Computed values

CaAcRh4 (space group F-43m, No. 216)
functional: PBE
energy of formation: -0.48 eV per atom

LaReBN (space group P4/nmm, No. 129)
functional: r²SCAN
energy of formation: -0.93 eV per atom

Ge3Te2Se (space group P3m1)
functional: r2SCAN+D4
energy of formation: -0.08 eV per atom

NaBa3Cl7 (space group P63, No. 173)
functional: r2SCAN+rVV10
energy of formation: -2.81 eV per atom

He2MgNiF6 (space group R-3)
functional: r2SCAN+U
energy of formation: -1.87 eV per atom

Hg2SiSBr3 (space group P-1, No. 2)
functional: r2SCAN+rVV10
energy of formation: -0.56 eV per atom

VCo (space group P4/mmm), no spin
functional: r²SCAN
energy of formation: -0.02 eV per atom

BeAuAlO3 (space group R3m, No. 160)
functional: r²SCAN
energy of formation: -2.37 eV per atom

L12 TaIr3 (space group Pm-3m)
functional: r²SCAN
energy of formation: -0.75 eV per atom

alpha-TiNI (space group Pmmn, No. 59)
functional: optB86b-vdW
energy of formation: -1.28 eV per atom

LiNbO3-type MnSnO3
functional: r2SCAN+U
energy of formation: -1.97 eV per atom

HgBr (space group I4/mmm, No. 139)
functional: optB86b-vdW
energy of formation: -0.39 eV per atom
experimental value: formation enthalpy = -206.7 kJ/mol for Hg2Br2 (298 K)

Na2CuSbCl6 (space group R3)
functional: r2SCAN+rVV10
energy of formation: -1.39 eV per atom

NaLaO2 (space group I41/amd, No. 141)
functional: r²SCAN
energy of formation: -2.89 eV per atom

MoTcSb (space group F-43m, No. 216)
functional: r²SCAN
energy of formation: 0.03 eV per atom

In2IBr (space group Pmmn, No. 59)
functional: r²SCAN
energy of formation: -0.65 eV per atom